Computed values

Compound	Space group	Case	Theory	Remark	Result
VMo2	Cmcm	(110) surface, 12.0 Å film	DFT-HSE06	-	near-Fermi-level density of states (DOS, window half-width ≈ 0.2 eV) 0.636 states/eV per atom
Rh3Pu	Pm-3m, no. 221	-	rev-vdW-DF2	-	near-Fermi-level density of states (DOS, window half-width ≈ 0.2 eV) 4.249 states/eV per atom; mean Fermi speed 1.037 10⁵ m/s
NiPdFe2	I4/mmm, no. 139	(100) surface plane, 7.2-Å-thick slab	DFT-r2SCAN	-	near-Fermi-level density of states (DOS, window half-width ≈ 0.2 eV) 0.666 states/eV per atom; spin polarisation of the electronic states near the Fermi level -64.26 %; highest spin magnetic moment among all atomic sites 3.323 μ_B
PdSrP	P6_3/mmc, no. 194	(11-20) surface plane, 4.1-Å-thick slab	BLYP	doubtful	near-Fermi-level density of states (DOS, window half-width ≈ 0.2 eV) 0.874 states/eV per atom
MnTlCs2Cl6	Fm-3m, no. 225	(110) surface plane, 11.2-Å-thick slab	DFT-HSE06	-	near-Fermi-level density of states (DOS, window half-width ≈ 0.2 eV) 0.104 states/eV per atom; spin polarisation of the electronic states near the Fermi level 100 %; highest spin magnetic moment among all atomic sites 4.464 μ_B
Ni2CoSe4	C2/m, no. 12	(010) surface plane, 9.0-Å-thick slab	DFT-r2SCAN	-	near-Fermi-level density of states (DOS, window half-width ≈ 0.2 eV) 0.483 states/eV per atom
Ti4MoC4	I4/m	(001) surface, 6.5 Å film	DFT-r2SCAN	-	near-Fermi-level density of states (DOS, window half-width ≈ 0.2 eV) 0.401 states/eV per atom
Cu4Ag	C2/m, no. 12	-	DFT-r2SCAN	-	near-Fermi-level density of states (DOS, window half-width ≈ 0.2 eV) 0.280 states/eV per atom